Simulation summary

r2SCAN+rVV10 gives the reaction Ta-N + H2S → Ta-SH + H-N of one molecule with one Ta-N bond in vitreous Ta3N5 (at one 2.01 Å bond picked for a low transition state and as typical, with the attacked Ta bonded to 5 N, and the leaving N to 3 Ta at angles of 101° and 141° to the bond, in the product) (remark: a learned potential made the glass; other bonds change too; the molecule falls apart with no barrier; the attacked bond doesn't fully break) a distance between the attacked Ta and the leaving N of 2.17 Å, a distance of the molecule's sulfur atom from the attacked tantalum atom of 2.58 Å, a separation of the migrating hydrogen from the molecule-derived sulfur of 2.44 Å and a d(N_leaving–H_transferred) of 1.03 Å.
optB88-vdW//rev-vdW-DF2 predicts that the formation of cyclo[CH2CHCHCHCHCH]* and H* from 1,3-cyclohexadiene adsorbed on Cu(111) (chd: 1,3-cyclohexadiene) (remark: not checked against measurements) has a reaction energy E_rxn, non-interacting separate adsorbates of 0.16 eV.
r2SCAN+rVV10 predicts that the reaction P-O + H2S → P-SH + H-O of one molecule with one P-O bond in phosphosilicate glass with one P to eight Si (modelled as Si32P4O74) (at one 1.59 Å bond picked for a low transition state and for a low product, with the attacked P bonded to 4 O, and the leaving O to 1 P and 1 Si at an angle of 136° to the bond) (remark: this method missed its lab check on reaction energies; the glass is a bond-switching model) has an energy of reaction from the separated gas molecule and glass, negative when energetically favored of -0.16 eV.
optB88-vdW//rev-vdW-DF2 gives CH3OH adsorbed on Ru(0001) precovered with 1.3 dmpd per nm² (1.59 nm² cell, dmpd: 2,4-dimethylpentadienyl) (remark: the same calculation in rev-vdW-DF2 missed its lab check on clean surfaces; the clean surface's cell may differ in width) a ΔΔE_ads vs. clean surface (positive = weaker binding) of 0.13 eV.
harmonic transition-state theory on optB88-vdW//rev-vdW-DF2 gives the reaction RhCp(CO)2* → Rh(CO)2* + (Cp)* on Rh(211) precovered with 11.2 H per nm² (in-plane cell area 1.78 nm²) (remark: the same calculation in rev-vdW-DF2 missed its lab check on clean surfaces' barriers; an adsorbate's ring lies on the surface, and has nearly left its metal; only an estimate, as no saddle converged; may be too fast, as any rise to the separated fragments isn't counted) a log10 k_fwd (s⁻¹) at 200 °C of 6.4, a log10 k_fwd (s⁻¹) at 300 °C of 7.6 and a log10 k_fwd (s⁻¹) at 400 °C of 8.4.
ωB97X-D3(BJ) predicts that the gas-phase protolysis SiI2(CH3)2 + HI → SiI3CH3 + CH4 has a r(Si–C) of the reacting bond in the first reactant of 1.85 Å, a Mayer bond order of the reacting Si-C bond in the first reactant of 1.18, a Si partial charge in the first reactant (Hirshfeld scheme) of 0.30 e, a length of the hydrogen–iodine bond that reacts in the second reactant of 1.61 Å and a BO_Mayer(H–I) of the reacting bond in reactant 2 of 0.99.
r2SCAN+rVV10 gives the reaction Ga(C2H5)3(g) → Ga(C2H5)2* + C2H5* (dissociative adsorption) at two atoms of one trimer (bare As and bare As) on clean InAs(111)B-2×2 (1.92 nm² cell) (remark: not checked against measurements) an adsorption energy before reaction, E(adsorbed) − E(separated) of -0.89 eV and a reaction energy relative to the separated reactants, product at the best site found of -1.40 eV.
PBEsol on rescaled r2SCAN geometries gives the C-H pair (interstitial C and interstitial H) in Co in Fm-3m (108-site supercell) (remark: not checked against measurements) an Eb of the most stable configuration found (Eb > 0 for attraction) of 0.015 eV.
HISS predicts that the Zr(i) defect in monoclinic ZrO2 in P2_1/c, No. 14 (M_tot = 1 μ_B at q = +1, M_tot = 0 μ_B at q = 0) (remark: such values missed their lab check) has an energy released on relaxing charge state +1 from the equilibrium geometry of charge state 0 to its own of 0.68 eV, an electron–phonon coupling strength (Huang–Rhys factor) in charge state +1, from the geometry of charge state 0 of 17, an accepting-mode phonon energy ħΩ for charge state +1, along the +1/0 configuration coordinate of 30 meV, an energy released on relaxing charge state 0 from the equilibrium geometry of charge state +1 to its own of 0.62 eV, an electron–phonon coupling strength (Huang–Rhys factor) in charge state 0, from the geometry of charge state +1 of 15 and an accepting-mode phonon energy ħΩ for charge state 0, along the +1/0 configuration coordinate of 28 meV.
r2SCAN ΔSCF on HSE06 geometries predicts that an N atom (bonded to 1 H at 1.03 Å and 3 Si at 1.86 to 1.96 Å; bonded to the added H; 1.2 Å into the amorphous SiO2 from the interface at the Si face (0001) of 4H-SiC) at interstitial H (charge +1; 1.4 Å into the amorphous SiO2 from the interface at the Si face (0001) of 4H-SiC) in a stack of nitrided SiO2 on the polar faces of 4H-SiC (remark: atoms' shifts narrowly missed their lab check; one small model of the interface) has a N 1s BE (vs. 4H-SiC VBM, calibrated to one measured line) of 399.20 eV.
DFT (r2SCAN) gives a free-standing (100) slab, 0.85 nm thick, of tetragonal Mo2N in I4_1/amd, No. 141 (4-layer slab) (remark: not checked against measurements) an excess energy with respect to bulk at 0 K of 0.346 eV atom⁻¹ and an excess energy normalized by the nominal surface area at 0 K of 1.97 J/m².
DD-PBE0 on r2SCAN geometries predicts that an Ag-atom interstitial in amorphous SiCN:H film material with hydrogen concentration of 39 at.% (charge q = -1, EF − E_VBM = Eg/2, mean of the per-cell minimum-energy sites) (remark: not checked against measurements; the glass is a bond-switching model) has a solution energy relative to an isolated Ag atom of -0.19 eV.
LAK on r2SCAN geometries predicts that an O atom (bonded to 3 Ga at 1.83 to 1.89 Å) in amorphous-phase Ga2O3 (melt-quench model no. 8, without defects) (remark: such values missed their lab check; a learned potential made the glass) has a C_Q(¹⁷O) of 4.21 MHz.
r2SCAN+rVV10 gives the reaction W* + 4 CO(g) → W(CO)4(g) at the added W atom (originally bonded to 4 W) on W(110) slab with an adatom (surface area of 1.77 nm² per cell) (remark: not checked against measurements) an energy of the overall reaction per atom removed of -1.99 eV.
DD-PBE0 on r2SCAN geometries predicts that an extra Rh atom in amorphous Na2Si2O5 (charge +1, mean over cells) (remark: not checked against measurements; a learned potential made the glass) has an effective migration barrier over 10 Å, measured from the lowest site of 2.59 eV.
LAK on r2SCAN geometries gives an O atom (bonded to 1 Ga and 2 Zn; 3.74 Å from the defect) at an O vacancy holding two H (charge +2; as one H on metal and a hydroxyl; the missing O was bonded to 1 Ga and 3 Zn; nearest metals Ga at 1.7 Å, Zn at 2.1 Å, Zn at 2.3 Å, Zn at 2.9 Å and Ga at 3.4 Å) in a-Ga-Zn-O (cation ratio Ga:Zn = 1:2) (remark: such values missed their lab check; a learned potential made the glass) a C_Q(¹⁷O) of 4.26 MHz.
PBEsol on HSE06 geometries gives Zn on Ti's site in rutile TiO2 in P42/mnm (charge -1, spin 1/2, about Cs symmetry, nucleus: O with 2 Ti at 2.09 Å and 1 Zn at 2.11 Å, with the most spin) (remark: this charge is never the stable one) an isotropic ¹⁷O hyperfine constant A_iso of -21.6 MHz, an anisotropic part b of the ¹⁷O hyperfine interaction (A∥ = a_iso + 2b) of -81.4 MHz, a CQ(¹⁷O) of -7.47 MHz and a spin density integrated over the atom's Voronoi cell of 0.569 electrons.
LDA on r2SCAN+rVV10 geometries gives a shorted FeCAP made of (001)-oriented Pca21 HfO2 and Mo(110) electrodes (10 cation layers thick, bcc Mo strained to match the film, single domain with abrupt interfaces, polarization relative to cubic fluorite) (remark: not checked against measurements) an out-of-plane internal field E_int in the film (positive if parallel to the polarization) of 1.9 MV/cm.
optB88-vdW on rev-vdW-DF2 geometries gives an ordered monolayer of the silanetriol C4H12O3Si (O-H* + R-Si(OH)3 → O-Si(OH)2R* + H2O, R = butyl) on hexagonal 4H-SiC(0001) with one OH per top-layer Si (4.07 molecules per square nanometre, with 1 in the computational cell) (remark: not checked against measurements; on the hexagonally stacked one of this polytype's two terraces; the silanes aren't cross-linked) an energy of reaction per attached molecule starting from the unfunctionalised substrate and the gas (negative if downhill) of -0.87 eV.
RPBE on rescaled r2SCAN geometries gives phosphorus trapped by the silicon vacancy in hexagonal TaSi2 in P6_222, No. 180 (P coordinated by 5 Ta and 7 Si) (remark: not checked against measurements) an Eb of interstitial P to the vacancy (no ZPE, Eb > 0 for attraction) of 5.72 eV and a vacancy trap binding energy for the phosphorus interstitial (attraction positive, r2SCAN ZPVE included) of 5.74 eV.
DD-r2SCAN gives the N(O) defect in α-Al2O3 in R-3c, No. 167 (M_tot = 1 μ_B at q = 0, M_tot = 0 μ_B at q = -1) (remark: such barriers missed their lab check, and real ones can be far lower) a Marcus-theory energy barrier to hole capture, initial charge -1 of 0.99 eV.
RPBE on rescaled r2SCAN geometries gives a free-standing (100) slab, 0.83 nm thick, of orthorhombic IrSi in Pnma, No. 62 (9-atomic-layer slab, both surfaces Si-terminated, unrelaxed spacing of 1.00 Å to the subsurface Ir layer, T = 300 K, transport along [010]) (remark: not checked against measurements) a conductivity relative to bulk at the same constant relaxation time of 0.516.
HISS predicts that In-deficient site (V_In) with 2 H added, close to the a-HfO2/a-In2O3 interface (z = 3.0 Å into amorphous In2O3, with z = 0 at interface 1) (remark: one site in one model; a metastable level in HSE06; the glass itself may hold the carrier; includes a wider rearrangement of the stack; the same calculation in HSE06 missed its lab check) has a +3/+2 CTL referenced to the VBM of amorphous In2O3 of 2.12 eV and a +2/+1 CTL referenced to the VBM of amorphous In2O3 of 0.33 eV.
transition-state theory with Eckart tunneling on PBE0-D3(BJ)//ωB97X-D3(BJ) predicts that the gas-phase ligand-exchange reaction TaBr5 + BCl3 → TaBr4Cl + BBrCl2 (remark: not checked against measurements) has a log₁₀ of the rate coefficient in cm³ molecule⁻¹ s⁻¹ at 100 °C in the high-pressure limit of -16.3, a log₁₀ of the rate coefficient in cm³ molecule⁻¹ s⁻¹ at 200 °C in the high-pressure limit of -16.0, a log₁₀ of the rate coefficient in cm³ molecule⁻¹ s⁻¹ at 300 °C in the high-pressure limit of -15.8 and a log₁₀ of the rate coefficient in cm³ molecule⁻¹ s⁻¹ at 400 °C in the high-pressure limit of -15.7.